Calculated properties

| Crystal | System | Theory | Remark | Result |
|---|---|---|---|---|
| fluorinated alpha-Al2O3 (0001) with 15.3 bridge-bonded F/nm² | recoil ejection of Al from the surface, Al bonded to 6 O atoms of the slab and 2.89 Å lower than the highest atom, initial velocity along the outward normal, 1.37 nm² supercell, T = 0 K | PBEsol on r²SCAN geometries | not checked against measurements | unrelaxed removal energy of neutral Al (all atoms fixed) 17.43 eV |
| (111)-oriented aluminum with 3.6 × 10¹⁴ oxygen atoms/cm² added to its bare surface | recoil ejection of O from the surface, momentum imparted along the outward normal to the topmost atom, O, held to the surface by 3 O-Al bonds, 0.83 nm² surface cell at 0 K | DFT-r2SCAN | this method missed its lab check on differences between elements' cohesive energies | unrelaxed removal energy of neutral O (all atoms fixed) 7.96 eV |
| rearranged form of bare monoclinic HfO2(001), then modified (added HCl: 11.4 per nm²) | recoil ejection of H2O from the surface, H2O recoiling as a unit along the outward normal, bound to the surface by 1 O–Hf bond, its O initially 2.31 Å below the uppermost atom, 1.06 nm² supercell at 0 K | HSE06 on r²SCAN geometries | not checked against measurements | energy to remove a neutral H2O fragment to infinity without any relaxation 1.66 eV |
| α-quartz SiO2(0001) with a geminal-silanol density of 9.7 nm⁻², plus 1.4 HF/nm² | recoil ejection of H2O from the surface, H2O kicked as a whole along the outward surface normal, no covalent bonds to the surface, H outermost, 1.44 nm² cell, 0 K | DFT-r2SCAN | not checked against measurements | energy to remove a neutral H2O fragment to infinity without any relaxation 0.75 eV |
| monolayer of MoS2, then modified (S replaced by Cl: 1.4 per nm²) | recoil ejection of Cl from the surface, kick along the outward normal to the Cl atom, which has 3 Cl-Mo bonds to the surface and is outermost, 1.40 nm² cell at 0 K | HSE06 on r²SCAN geometries | not checked against measurements | unrelaxed removal energy of neutral Cl (all atoms fixed) 2.80 eV |
| bare Ge(111), with adatoms and rest atoms (2×2) | recoil ejection of Ge from the surface, kick along the outward normal to the outermost Ge, 4 Ge-Ge bonds to the surface, 1.66 nm² cell at 0 K | HSE06 on r²SCAN geometries | the same calculation in r2SCAN missed its lab check on differences between elements' cohesive energies | unrelaxed removal energy of neutral Ge (all atoms fixed) 4.98 eV |
| dimerized Si0.5Ge0.5(100) (2×1) with one H adsorbed on every dimer atom | recoil ejection of GeH from the surface, center-of-mass impulse on GeH along the outward normal, with its Ge atom 1.49 Å below the highest atom and 3 Ge-Si bonds to the substrate, cell area 1.22 nm², T = 0 K | HSE06 on r²SCAN geometries | not checked against measurements | energy to remove a neutral GeH fragment to infinity without any relaxation 6.52 eV |
| (110)-oriented molybdenum with 7.2 × 10¹⁴ chlorine atoms/cm² added to its bare surface | recoil ejection of Cl from the surface, momentum imparted along the outward normal to the topmost atom, Cl, held to the surface by 3 Cl-Mo bonds, 0.84 nm² surface cell at 0 K | RPBE on r²SCAN geometries | the same calculation in r2SCAN missed its lab check on differences between elements' cohesive energies | unrelaxed removal energy of neutral Cl (all atoms fixed) 3.62 eV |
| Ru(0001), with a quarter layer of O in hcp hollows (2×2) | recoil ejection of O from the surface, outermost O atom held by 3 O-Ru bonds to the surface, recoil direction 25° from the outward normal with random open azimuth, 1.01 nm² cell, 0 K | DFT-r2SCAN | this method missed its lab check on differences between elements' cohesive energies | unrelaxed removal energy of neutral O (all atoms fixed) 5.98 eV |
| initially bare cubic TaN(100), then modified (added Cl: 5.2 per nm²) | recoil ejection of Cl from the surface, outermost Cl atom with 1 Cl-Ta bond to the surface, recoil along the outward surface normal, 0.77 nm² cell, 0 K | r²SCAN+rVV10 on r²SCAN geometries | not checked against measurements; r2SCAN probably overstates the slab's magnetism | unrelaxed removal energy of neutral Cl (all atoms fixed) 4.60 eV |
| clean TiN(100) after substituting O for N at 8.4 nm⁻² | recoil ejection of TiO3 from the surface, outward-normal kick to the whole TiO3 group incl. shared ligands, 2 Ti-N and 12 O-Ti bonds to the surface, Ti 0.36 Å below the highest atom, 0.71 nm² cell, 0 K | RPBE on r²SCAN geometries | not checked against measurements | energy to remove a neutral TiO3 fragment to infinity without any relaxation 17.98 eV |
| bare bixbyite In2O3(111) | recoil ejection of In from the surface, 25° off-normal (outward) kick at a random open azimuth on the In atom 0.87 Å under the highest atom, 5-fold In-O bonded to the surface, 1.78 nm² surface cell at 0 K | RPBE on r²SCAN geometries | not checked against measurements | unrelaxed removal energy of neutral In (all atoms fixed) 10.14 eV |
| zinc-blende ZnS(110), with one H2S for each top Zn, a third of them split into SH and H | recoil ejection of Zn(SH) from the surface, kick along the outward normal to the group Zn(SH) as a whole, which has 3 Zn-S bonds to the surface and whose Zn lies 2.71 Å below the highest atom, 1.22 nm² cell at 0 K | r²SCAN+rVV10 on r²SCAN geometries | not checked against measurements | energy to remove a neutral Zn(SH) fragment to infinity without any relaxation 5.52 eV |
| initially bare Si(100), with buckled dimers (p(2×2)), then modified (added HBr: 6.8 per nm²) | recoil ejection of Br from the surface, kick along the outward normal to the Br atom, which has 1 Br-Si bond to the surface and is outermost, 1.18 nm² cell at 0 K | RPBE on r²SCAN geometries | the same calculation in r2SCAN missed its lab check on differences between elements' cohesive energies | unrelaxed removal energy of neutral Br (all atoms fixed) 3.42 eV |
| fluorinated wurtzite ZnO(0001), with 5.6 bridging F per nm² | recoil ejection of F from the surface, kick along the outward normal to the F atom, which has 3 F-Zn bonds to the surface and lies 0.01 Å below the highest atom, 1.08 nm² cell at 0 K | DFT-r2SCAN | not checked against measurements; not converged with the k-mesh | unrelaxed removal energy of neutral F (all atoms fixed) 5.42 eV |
| AlN (10-10) bearing one OH on every topmost Al atom and one H on every topmost N atom | recoil ejection of N from the surface, N bonded to 4 Al atoms of the slab and 3.08 Å lower than the highest atom, initial velocity along the outward normal, 0.93 nm² supercell, T = 0 K | r²SCAN+rVV10 on r²SCAN geometries | not checked against measurements | unrelaxed removal energy of neutral N (all atoms fixed) 11.85 eV |